DFT results

Formula & Symmetry & Case & Method & Remark & Result \\
\hline
SnPt2Rh & #123 & -2.4% uniaxial deformation along [110] & PBEsol & - & density of states within about 0.2 eV of the Fermi level 0.646 states/eV per atom; mean Fermi velocity 3.080 10⁵ m/s; energy relative to the unstrained cell 9.363 meV/atom; uniaxial stress, positive in tension -8.243 GPa \\
Zn2Si & #164 & - & rSCAN & - & density of states within about 0.2 eV of the Fermi level 0.290 states/eV per atom; mean Fermi velocity 13.42 10⁵ m/s \\
B20 SnRh & - & - & MS-B86bl & - & density of states within about 0.2 eV of the Fermi level 0.277 states/eV per atom \\
CoZr2Si2 & #12 & -0.8% uniaxial deformation along [010] & r2SCAN & - & density of states within about 0.2 eV of the Fermi level 0.670 states/eV per atom; energy relative to the unstrained cell 0.650 meV/atom; uniaxial stress, positive in tension -1.573 GPa \\
Co5Rh4Ru & #123 & - & r2SCAN & - & density of states within about 0.2 eV of the Fermi level 0.660 states/eV per atom; spin polarisation near the Fermi level -69.45 %; largest spin moment on one atom 2.336 μB \\
Sc7In & Fm-3m & - & r2SCAN & - & density of states within about 0.2 eV of the Fermi level 1.119 states/eV per atom; shear modulus (Hill average) 32.99 GPa; Young's modulus (Hill average) 83.29 GPa; elastic constant C11 80.32 GPa; elastic constant C12 47.45 GPa; elastic constant C44 52.43 GPa \\
Mo5Ge2Si3 & #123 & - & PBEsol & - & density of states within about 0.2 eV of the Fermi level 0.978 states/eV per atom \\
Ga2Ni2ScLa & #164 & lattice fixed to that of LaScNi2Sn2 & PBEsol & doubtful: a control may not isolate what it is meant to, or may not be quite as described & density of states within about 0.2 eV of the Fermi level 0.998 states/eV per atom; Drude plasma energy (mean over directions) 3.043 eV; Drude plasma energy (in the basal plane) 3.319 eV; Drude plasma energy (along c) 2.397 eV; resistivity times mean free path, ρλ (mean over directions) 16.89 10⁻¹⁶ Ω m²; resistivity times mean free path, ρλ (in the basal plane) 15.60 10⁻¹⁶ Ω m² \\
W3Zr3Ge2Si & #189 & - & r2SCAN & - & density of states within about 0.2 eV of the Fermi level 0.967 states/eV per atom \\
AlGa3Sb3N & #25 & - & LDA & - & density of states within about 0.2 eV of the Fermi level 0.119 states/eV per atom \\
GaY3N & #221 & +0.8% uniaxial deformation along [001] & r2SCAN & - & density of states within about 0.2 eV of the Fermi level 0.370 states/eV per atom; Drude plasma energy (mean over directions) 3.242 eV; Drude plasma energy (in the basal plane) 3.223 eV; Drude plasma energy (along c) 3.279 eV; resistivity times mean free path, ρλ (mean over directions) 22.46 10⁻¹⁶ Ω m²; resistivity times mean free path, ρλ (in the basal plane) 22.70 10⁻¹⁶ Ω m² \\
NbSi3CGe3 & #38 & - & PBEsol & - & density of states within about 0.2 eV of the Fermi level 0.377 states/eV per atom \\
Ti2W3NbC3 & #156 & lattice fixed to that of NbW3Mo2C3 & LDA & - & density of states within about 0.2 eV of the Fermi level 0.432 states/eV per atom \\
Rh2KP2 & #139 & - & BEEF-vdW & - & density of states within about 0.2 eV of the Fermi level 0.376 states/eV per atom \\
AuPtTi6 & #200 & - & LDA & - & density of states within about 0.2 eV of the Fermi level 1.178 states/eV per atom \\
AlNaSi & #187 & - & optB88-vdW & - & density of states within about 0.2 eV of the Fermi level 0.250 states/eV per atom; mean Fermi velocity 5.242 10⁵ m/s \\
CdSbP & #24 & - & vdW-DF3-opt1 & - & density of states within about 0.2 eV of the Fermi level 0.016 states/eV per atom \\
Hf2Se3Te & #156 & -2.25% uniaxial deformation along [1-100] & r2SCAN & - & density of states within about 0.2 eV of the Fermi level 0.152 states/eV per atom \\
HfCuSi2 & P4/nmm & +1.2% biaxial strain in the (001) plane & WC & - & density of states within about 0.2 eV of the Fermi level 0.411 states/eV per atom \\
Rh2Sb & #225 & - & BEEF-vdW & - & density of states within about 0.2 eV of the Fermi level 0.454 states/eV per atom; mean Fermi velocity 6.585 10⁵ m/s \\
W3Mo5 & P-4m2 & - & r2SCAN+SOC & doubtful: the average over energy may be far from the value at the Fermi level itself, and can even change the other way & density of states within about 0.2 eV of the Fermi level 0.490 states/eV per atom \\
PdIr & #123 & - & LDA & - & density of states within about 0.2 eV of the Fermi level 1.250 states/eV per atom; mean Fermi velocity 4.018 10⁵ m/s \\
Al3CuPt2 & #164 & - & HSE06 & - & density of states within about 0.2 eV of the Fermi level 0.166 states/eV per atom \\
NbW4Ta2 & #166 & - & r2SCAN & doubtful: the average over energy may be far from the value at the Fermi level itself, and can even change the other way & density of states within about 0.2 eV of the Fermi level 0.585 states/eV per atom \\